formula  symmetry  method  volume [A^3/atom]
orthorhombic HfTiSi2O8  C222, No. 21  DFT-PBEsol  10.6
orthorhombic CdZn2Te3  C2221, No. 20  PET-OMat-S (machine-learned potential)  31.7